Simulation summary

H interstitial near the amorphous ZrO$_{2}$/amorphous Al$_{2}$O$_{3}$ interface, host a-ZrO$_{2}$, depth from interface 1: 2.8 Å, bonded neighbors: 1 O at q = +1, 2 Zr at q = -1 by HSE06 (remark: one site in one model; its depth differs with its charge; this method missed its lab check) → defect level (+1/-1) above E$_{V}$ of a-ZrO$_{2}$ 3.96 eV, trap depth below the conduction band of amorphous ZrO$_{2}$, +1/-1 transition 1.11 eV, defect level (+1/-1) above E$_{V}$ of a-Al$_{2}$O$_{3}$ 3.99 eV, trap depth below the conduction band of amorphous Al$_{2}$O$_{3}$, +1/-1 transition 1.44 eV